When NiAs-type MgSe [P63/mmc] (+1.5% biaxial strain in the (0001) plane) is calculated with HSE12, the computed bandgap energy is 3.56 eV. In experiments on unstrained MgSe (zincblende, F-43m), the band gap is 4.0 eV.
When BeCd3Te4 [Cm] is calculated with RS-DDH, the computed bandgap energy is 1.81 eV.